CaCu<sub>2</sub>Ga<sub>2</sub> [I4/mmm, #139]
functional: r2SCAN
net magnetic moment μ: 0.00 μB/atom

SiO<sub>2</sub> (silica) [C2/m, #12], Al in an interstitial position (Al<sub>i</sub>)
functional: r2SCAN
single-atom aluminum binding energy in the host: -3.26 eV
voltage on addition of one Al atom: -1.09 V
relaxation volume of one Al interstitial: -23.5 Å³
net cell magnetic moment change ΔM for one added Al atom: 1 Bohr magnetons

Fe<sub>3</sub>Co [P4/mmm, #123]
functional: r2SCAN+rVV10
remark: 36% if the elements aren't told apart
percentage of total facet area from the dominant form in the equilibrium morphology: 24 %

Pb<sub>5</sub>Bi<sub>3</sub> (114) [I4/mcm, #140]
functional: r2SCAN+rVV10
remark: perhaps lowered by a distortion
surface energy: 0.49 J m-2

LaPdSb<sub>2</sub> [P4/nmm, #129]
functional: HSE06
calculated VBM–CBM gap: 0.00 eV

PbTi2O6 [C2/m], (10-1) surface
functional: r2SCAN
ionisation energy: 7.28 eV

Al<sub>7</sub>CrTa<sub>16</sub>O<sub>48</sub> [Fmmm, #69]
functional: r2SCAN
density: 8.37 g/cm³
decomposition energy ΔE<sub>d</sub> (compound minus competing phases): 35 meV/atom
energy of cohesion: 7.10 eV atom⁻¹

Ag32 Re1 Se32 Sn7 [Cm, No. 8]
functional: r2SCAN+rVV10
density: 6.70 g/cm³
decomposition energy ΔE<sub>d</sub> (compound minus competing phases): 62 meV/atom
energy of cohesion: 3.23 eV atom⁻¹
D(E<sub>F</sub>): 0.07 per eV per atom

YFeAl<sub>5</sub> [P4/mmm, #123]
functional: r2SCAN
shear modulus: 73 GPa
Young's modulus of elasticity: 173 GPa

HfTa<sub>3</sub>C<sub>2</sub> [P-3m1, #164]
functional: r2SCAN
density: 14.36 g/cm³
decomposition energy ΔE<sub>d</sub> (compound minus competing phases): 35 meV/atom
energy of cohesion: 8.27 eV atom⁻¹
D(E<sub>F</sub>): 0.38 per eV per atom

Rb<sub>2</sub>ZrSe<sub>3</sub> [C2/c, #15]
functional: r2SCAN+rVV10
V/N: 34.0 Å³/atom

CuInSeS [I2<sub>1</sub>2<sub>1</sub>2<sub>1</sub>, #24]
functional: r2SCANh
net magnetic moment μ: 0.00 μB/atom